Simulation summary

In the lab, RbCl (Fm-3m) shows a bulk modulus of 16 GPa (NaCl type). Calculations on rock salt RbCl with PBEsol yield a bulk modulus B_0 of 17 GPa.
With r2SCAN, we obtain for Y3SiN (Pm-3m, #221) (remark: doubtful: two programs disagree under PBEsol) a density of 4.965 g/cm^3, a mean nearest-neighbour distance of 2.540 Å and a ⟨d⟩ from the Si site to its 12 NNs of 3.318 Å.
With HSE06, we obtain for Au3AgIn3Bi2 (C2221) (on the lattice of Au3AgIn3Sb2) a calculated energy gap of 0.0 eV.
Calculations on Sn3HfS7Se (R3m, #160) (-2.4% (0001) biaxial strain, out-of-plane dimension fixed) with HSE06 yield an average electron effective mass of 0.37 m_e.
Calculations on NiCu2 (Cmcm) with r²SCAN-L yield a D(E) averaged from about 0.2 eV below to about 0.2 eV above E_F of 0.496 states/eV per atom.
Calculations on AlNi5As (P4/mmm, #123) with r2SCAN yield a volume of 12 Å³ per atom.
With vdW-DF2, we obtain for Co2Ni2Cu3 (Imm2) (at 16 GPa) a total magnetic moment per atom of 0.5 Bohr magnetons per atom.
Calculations on Ti2Mo3Se7Te3 (P3m1, #156) with vdW-DF2 (remark: doubtful: it includes the strain energy of another functional's geometry) yield an enthalpy of formation of -0.4 eV/atom.
Calculations on PuSe2 (P4/nmm) (+1.5% biaxial strain in the (001) plane) with PBEsol+SOC yield a D(E) averaged from about 0.2 eV below to about 0.2 eV above E_F of 1.988 states/eV per atom, a highest spin magnetic moment among all atomic sites of 4.648 μ_B and a max. abs. orbital moment on a single atom of 2.511 μ_B.
With PBEsol, we obtain for Ti6O (P-31m, #162) (-1.2% (11-20) biaxial strain) a D(E) averaged from about 0.2 eV below to about 0.2 eV above E_F of 0.746 states/eV per atom, a total energy per atom referenced to zero strain of 3.259 meV atom⁻¹ and an average in-plane stress (tensile positive) of -3.020 GPa.
Calculations on W2CoNi4Cu (P4/mmm) with PBEsol yield a calculated energy gap of 0.0 eV.
With r²SCAN+rVV10, we obtain for GeTe3 (P2_1/m, #11) a density of 6.518 g/cm^3, a mean nearest-neighbour distance of 2.884 Å, a length of lattice vector a of 6.144 Å, a b-axis lattice constant of 4.156 Å, a lattice parameter c of 9.105 Å and a lattice parameter β (conventional cell) of 93.48 °.